Calculated properties

HSE06 (partly with r²SCAN force constants) + T-matrix and Boltzmann transport gives W on Si's site in 4H-SiC in P63mc (4H polytype, quasi-cubic (k) Si site, neutral, 2 unpaired electrons, 1e20 defects/cm³, averaged over directions) (remark: the same calculation in r2SCAN missed its lab check; leaves out scattering by the defect's spin or reorientation; from a small supercell, whose images affect the defect strongly) a phonon thermal conductivity degradation (T = 300 K) of 70 % and a 1/κ_defective − 1/κ_pristine at 300 K of 5.0 m K/kW.